First-principles data

Q: What does r2SCAN give for a (101) slab of AuCu8 (t_film ≈ 10 Å, surface ∥ parent {311}_cubic, outermost Cu → Mn)?
A: The density of states within about 0.2 eV of the Fermi energy is 0.373 states/eV per atom, the near-E_F spin polarization is -30.25 % and the highest spin magnetic moment among all atomic sites is 4.169 μ_B.

Task: estimate the PBEsol result for HfNb2Sn [P21/m, no. 11].
Answer: E_f -0.21 eV atom⁻¹

Task: estimate the PBEsol result for Fr4NaAg3S4 [C2/m, no. 12].
Answer: V/N 34.0 Å³ per atom

Q: What does LDA give for Mg8Ga [I4/mmm]?
A: The density of states within about 0.4 eV of the Fermi energy is 0.362 states/eV per atom.

Q: What does MACE-MPA-0 (machine-learned potential) give for the (001) surface of MgLa2 [Cmcm] (8.6 Å film) (remark: doubtful: the cells may differ in a second way, such as a distortion that only some of them made, so their differences needn't come from the stated change)?
A: The surface energy is 0.64 J/m2.

Task: estimate the r2SCAN+rVV10 result for the (110) Tl4ZrTe4 surface [C2/m, no. 12] (4.0-Å-thick slab).
Answer: EA 3.69 eV

Task: estimate the r2SCAN result for a (11-20) slab of FePt2Au (thickness ≈ 8 Å, Ag substituted for the outermost Au).
Answer: E_vac − E_F 4.63 eV

Q: What does PBEsol give for the (11-20) surface of CsRbY2Se4 [P-6m2] (6.3 Å film)?
A: The ionisation energy is 4.01 eV.

Task: estimate the WC result for the (110) surface of Sc5RhGa4 [P4/mmm] (9.3 Å film) (remark: doubtful: it includes the strain energy of another functional's geometry).
Answer: surface energy 1.46 J/m2

Q: What does r2SCAN give for Co3PtCu8Al2 [Pm, no. 6]?
A: The magnetic moment per atom is 0.40 μ_B/atom.

Task: estimate the MACE-MPA-0 (machine-learned potential) result for the (100) surface of SrCaTi2O6 [I-42m] (5.4 Å film).
Answer: surface energy 0.75 J/m2

Q: What does r2SCANh give for CsAgS3 [C2/c, no. 15]?
A: The calculated largest energy gap near the Fermi level is 2.226 eV and the calculated gap between the highest occupied and lowest unoccupied levels is 2.226 eV.

Q: What does PBEsol give for a neutral Au vacancy in Ti3AuC [Cmcm] (30-atom cell, from the pure elements)?
A: The formation energy E_f is 2.64 eV.

Q: What does PBEsol give for Hf5Fe4Cu [P4/mmm] (remark: without LO-TO splitting)?
A: The maximum zone-center phonon frequency (no LO-TO splitting) is 242 cm-1.

Q: What does r2SCAN+D3(BJ)-ATM+SOC give for the (001) surface plane of germanium ditelluride (GeTe2) [C2/c, no. 15] (20.1-Å-thick slab)?
A: The calculated minimum vertical band gap is 0.588 eV.

Q: What does MACE-MPA-0 (machine-learned potential) give for SrCaIrGaO6 [Cm]?
A: The highest phonon frequency at q = 0 for the cell used in the calculation is 677.5 cm-1 and the mixing enthalpy with respect to C2/m Sr2IrGaO6 and C2/m Ca2IrGaO6 is 5.466 meV/atom.